Calculated properties

Within RPBE//rev-vdW-DF2, the reaction TaNF4* → TaF4* + N* on N-terminated ε-TaN(10-11) (remark: this method puts whole depositions too far uphill) is found to have a ΔE of reaction with adsorbates at infinite separation of 0.50 eV.